Simulation summary

Compound	Symmetry	Case	Method	Result	measured
InI2	Pnna	(001) surface, 5.5 Å film	DFT-HSE06	calculated E<sub>g</sub>^dir 3.167 eV	-
kesterite copper zinc germanium sulfide	I-4	nickel substituting for copper (site 2 of 2), 25% Ni substitution	DFT-HSE06	calculated largest gap near E<sub>F</sub> 1.762 eV; calculated energy of the lowest unoccupied state relative to the highest occupied state 1.762 eV; net spin magnetization integrated over the cell 1 μ_B; largest atomic spin magnetic moment 0.937 μ_B	undoped Cu2ZnGeS4 (kesterite, I-4): band gap 1.85 eV (direct)
LaPd<sub>6</sub>Y	P4/mmm	neutral antisite yttrium on the palladium sublattice (next to 8 Pd and 4 Y), cell size N<sub>atoms</sub> = 32	DFT-HSE06	density of states N(E) averaged over approximately E<sub>F</sub> ± 0.4 eV 0.176 states/eV per atom	-
L12 TaRh3	Pm-3m	(111) surface, 17.8 Å film	r2SCAN+D3(BJ)	work function Φ 4.95 eV	-